First-principles data

CuB2C8N8, 2D sheet by LDA -> EA 8.10 eV
eulytite-type Bi4Ge3O12, In-for-Ge substitution, 1/6 substitution by r²SCAN -> total spin magnetic moment of the cell 1 μB, maximum spin magnetic moment on a single atom 0.066 μB
Mg3Ni8Sn [Cm], neutral Mg vacancy (next to 4 Mg and 12 Ni), 36-atom supercell, elemental reference states by GGA-PBEsol -> defect formation enthalpy ΔHf 2.31 eV
Sb2STe2 [P2/m] by rVV10 (remark: doubtful: it includes the strain energy of another functional's geometry) -> formation energy per atom -0.12 eV atom⁻¹
RbZn4P3 [R-3m], neutral O at an interstitial site, cell size N_atoms = 32 by GAM -> calculated widest DOS gap near the Fermi level EF 0.864 eV, calculated HOMO-LUMO gap 0.864 eV
TiVWMn [F-43m], (110) surface, 4.2 Å film by GGA-PBEsol -> average DOS within approximately ±0.2 eV of the Fermi level 1.337 states/eV per atom
In2Al2N3Sb [Pm], neutral In-on-Al antisite defect (site 4 of 4), 32-atom supercell, elemental reference states by HSE (remark: doubtful: it includes the strain energy of another functional's geometry) -> defect formation enthalpy ΔHf 2.43 eV
SrZrTeO6 [P312], Ta substituting for Zr, 1 in 6 by optB86b-vdW (remark: doubtful: the moment doesn't fit the electron count, so bands are partly filled on this k-mesh) -> total spin magnetic moment of the cell 0.554 μB, maximum spin magnetic moment on a single atom 0.093 μB
ScIn2S4 [Imma], neutral In vacancy (4-fold site), cell size N_atoms = 28 by r²SCAN -> average DOS within approximately ±0.4 eV of the Fermi level 0.196 states/eV per atom
rhombohedral perovskite LaAlO3, W-for-La substitution, 1/8 substitution by HSE -> calculated HOMO-LUMO gap 3.218 eV, total spin magnetic moment of the cell 3 μB, maximum spin magnetic moment on a single atom 1.709 μB
zinc-blende CdTe, Nb-for-Cd substitution, 12.5% Nb substitution by PBEsol+DMFT -> max. long-lived d moment (PM state) 2.492 μB, largest equal-time local magnetic moment of any d shell 2.803 μB
YPd3Au4 [C2/m], neutral Y interstitial, 32-atom cell, from the pure elements by r²SCAN (remark: doubtful: a label or description may not fit the structure that was computed) -> defect formation enthalpy ΔHf -1.31 eV
SiBi3O7 [P63], neutral O vacancy (3-fold site), cell size N_atoms = 44 by r²SCAN -> average displacement of first-nearest-neighbor atoms away from the defect site 0.183 Å, largest displacement magnitude among host-lattice atoms 0.271 Å
MgBe2S3 [Cc] by HSE -> closest atom–atom distance 2.092 Å
YGe [Pnma], Sb substituting for Ge, 1 in 16 by GGA-PBEsol -> substitution energy E_sub 0.22 eV
Hf6Al2N [Fm-3m], neutral H at an interstitial site, cell size N_atoms = 36 by r2SCAN+SOC -> average DOS within approximately ±0.4 eV of the Fermi level 0.672 states/eV per atom
TiMo [Pmmn], (001) facet, t_film = 8.9 Å by PET-OMat-S (machine-learned potential) -> E_surf 1.78 J/m²
CdZn3Se3Te [P3m1], (11-20) facet, t_film = 8.2 Å by HISS -> IP 6.26 eV
Ba2CuO3 [Immm] by HSE -> average DOS within approximately ±0.4 eV of the Fermi level 0.100 states/eV per atom
GaAl5As3Sb3 [Pm], neutral As-on-Al antisite (site 3 of 5), 48-atom cell by evGW@r2SCAN -> calculated widest DOS gap near the Fermi level EF 0.799 eV, calculated HOMO-LUMO gap 0.799 eV
Cs2NaVI6 [P-3m1], neutral Na self-interstitial, 30-atom supercell, elemental reference states by GGA-PBEsol -> defect formation enthalpy ΔHf -1.30 eV
ScTiP [P4/nmm], (101) facet, t_film = 13.1 Å by HSEsol (remark: doubtful: it includes the strain energy of another functional's geometry) -> E_surf 2.38 J/m²
BeCdSSe [P3m1], neutral Cd vacancy, 36-atom supercell, elemental reference states by PET-OMAD-S+D3(BJ) (machine-learned potential) -> defect formation enthalpy ΔHf 1.36 eV
Sc4RhNi2Zn [R-3m], Ru-for-Rh substitution, 1/4 substitution by AM05 (remark: doubtful: it includes the strain energy of another functional's geometry) -> substitution energy E_sub 0.73 eV